Calculated properties

Pd2Si (space group P-62m), free-standing 1.25 nm thick (0001) film, 7 atomic layers, both faces Pd/Si-terminated and cut 1.75 Å above the next Pd/Si layer by PBEsol + non-self-consistent spin-orbit coupling on rescaled r2SCAN geometries -> density of states at the Fermi level 0.108 states/(eV atom)
cubic AlNb3 (space group Pm-3n), freestanding [100]-oriented nanowire, 0.42 nm in diameter,, 4 atoms per repeat, as AlNb3 by RPBE on rescaled r2SCAN geometries -> broadened density of states at the Fermi level (EF in the band gap) 0.0029 states/(eV atom)
AuAl2 (space group Fm-3m), free-standing 0.35 nm thick (111) film, 3 atomic layers, both faces Al-terminated and cut 0.87 Å above the next Au layer by PBEsol on rescaled r2SCAN geometries -> density of states at the Fermi level 0.405 states/(eV atom)
cubic ScAl3 (space group Pm-3m), Zn randomly substituted for Al, 12.0 per 100 lattice sites, or 16% of the Al sites by r2SCAN on PBEsol geometries -> density of states at the Fermi level 0.31 states/(eV atom)
orthorhombic PdSi (space group Pnma), freestanding [010]-oriented nanowire, 0.47 nm in diameter,, 4 atoms per repeat, as Pd2Si2 by PBEsol on rescaled r2SCAN geometries -> broadened density of states at the Fermi level (EF in the band gap) 0.0907 states/(eV atom)
cubic Ta (space group Im-3m), freestanding [110]-oriented nanowire, 1.54 nm in diameter,, 48 atoms per repeat by RPBE on rescaled r2SCAN geometries (remark: functionals differ widely on its moments) -> density of states at the Fermi level 1.43 states/(eV atom)
Al3Zr (space group I4/mmm), free-standing 2.8 nm thick (001) film, D023 structure, 19 atomic layers, both faces Al-terminated and cut 2.14 Å above the next Al/Zr layer by PBEsol + non-self-consistent spin-orbit coupling on rescaled r2SCAN geometries -> density of states at the Fermi level 0.393 states/(eV atom)
trigonal Al3Pt2 (space group P-3m1), substrate-free layer, 1.48 nm thick, parallel to the (01-12) plane, 21 atomic layers by PBEsol + non-self-consistent spin-orbit coupling on rescaled r2SCAN geometries -> density of states at the Fermi level 0.315 states/(eV atom)
cubic Al2Pt (space group Fm-3m), substrate-free layer, 0.83 nm thick, parallel to the (110) plane, 4 atomic layers by PBEsol + non-self-consistent spin-orbit coupling on rescaled r2SCAN geometries -> density of states at the Fermi level 0.468 states/(eV atom)
Ta2N (space group P-3m1), free-standing 1.24 nm thick (10-10) film, 14 atomic layers, both faces Ta-terminated and cut 0.89 Å above the next Ta layer by PBEsol + non-self-consistent spin-orbit coupling on rescaled r2SCAN geometries (remark: functionals differ widely on its moments) -> density of states at the Fermi level 0.778 states/(eV atom)
orthorhombic TiSi2 (space group Fddd), Zn randomly substituted for Si, 6.2 per 100 lattice sites, or 9% of the Si sites by PBEsol -> density of states at the Fermi level 0.50 states/(eV atom)
tetragonal Al3Ru2 (space group I4/mmm), substrate-free layer, 0.44 nm thick, parallel to the (110) plane, 2 atomic layers by r²SCAN (remark: magnetic here, unlike the bulk, perhaps spuriously; functionals differ widely on its moments) -> density of states at the Fermi level 0.741 states/(eV atom)